| formula | symmetry | case | method | band gap by G0W0 from HSE06 [eV] | least direct gap within one spin by G0W0 from HSE06 [eV] | splitting of the conduction edge between the spins by G0W0 from HSE06 [eV] | splitting of the valence edge between the spins by G0W0 from HSE06 [eV] |
|---|---|---|---|---|---|---|---|
| MgFe2O3 | C2/c | start: HSE06 | G0W0 from HSE06 | 2.94 | 2.94 | 0.00 | 0.00 |